{"compound": "C40 MoSi2", "system": "substitutional germanium on the silicon site, Δμ_i = 0 for all elements, relative to the elemental phases", "method": "rev-vdW-DF2 with HSE06 band edges", "remark": "an unsure finite-size correction; not checked against measurements", "formation energy (E_F = E_g/2) [eV]": 0.69, "preferred defect charge q with the electron chemical potential at mid-gap [e]": 0.00}
{"compound": "cubic AsGa", "system": "interstitial silver, Δμ_i = 0 for all elements, relative to the elemental phases", "method": "HSE06 hybrid DFT", "remark": "a lower state may be missing; not checked against measurements", "formation energy (E_F = E_g/2) [eV]": 2.04, "preferred defect charge q with the electron chemical potential at mid-gap [e]": 1, "formation energy at the VBM for charge state +1 [eV]": 1.36}
{"compound": "B-O5Ta2", "space_group": "C2/c", "system": "interstitial iron, Δμ_i = 0 for all elements, relative to the elemental phases", "method": "r2SCAN with HSE06 band edges", "remark": "a lower state may be missing; not checked against measurements", "formation energy (E_F = E_g/2) [eV]": -1.42, "preferred defect charge q with the electron chemical potential at mid-gap [e]": 3}
{"compound": "GaInO4Zn", "space_group": "R3m", "system": "substitutional rhodium on the zinc site, Δμ_i = 0 for all elements, relative to the elemental phases", "method": "rev-vdW-DF2 with HSE06 band edges", "remark": "not checked against measurements", "formation energy (E_F = E_g/2) [eV]": 2.63, "preferred defect charge q with the electron chemical potential at mid-gap [e]": 2}
{"compound": "ZB AsIn", "system": "substitutional niobium on the indium site, Δμ_i = 0 for all elements, relative to the elemental phases", "method": "HSE06 hybrid DFT", "remark": "a hybrid suits this metal reservoir poorly; not checked against measurements", "formation energy (E_F = E_g/2) [eV]": 1.14, "preferred defect charge q with the electron chemical potential at mid-gap [e]": 1, "formation energy at the VBM for charge state +2 [eV]": 0.90, "formation energy at the VBM for charge state +1 [eV]": 0.93, "formation energy at the VBM for charge state 0 [eV]": 1.28}
{"compound": "cubic BN", "system": "substitutional sulfur on the nitrogen site, Δμ_i = 0 for all elements, relative to the elemental phases", "method": "r2SCAN with HSE06 band edges", "remark": "not converged with the cell's size; not checked against measurements", "formation energy (E_F = E_g/2) [eV]": 6.01, "preferred defect charge q with the electron chemical potential at mid-gap [e]": 1}
{"compound": "4H-CSi", "system": "interstitial phosphorus, Δμ_i = 0 for all elements, relative to the elemental phases", "method": "r2SCAN with HSE06 band edges", "remark": "a lower state may be missing; not checked against measurements", "formation energy (E_F = E_g/2) [eV]": 8.66, "preferred defect charge q with the electron chemical potential at mid-gap [e]": 1}
{"compound": "MgO", "space_group": "Fm-3m", "system": "substitutional arsenic on the oxygen site, Δμ_i = 0 for all elements, relative to the elemental phases", "method": "r2SCAN with HSE06 band edges", "remark": "not checked against measurements", "formation energy (E_F = E_g/2) [eV]": 11.46, "preferred defect charge q with the electron chemical potential at mid-gap [e]": 0.00}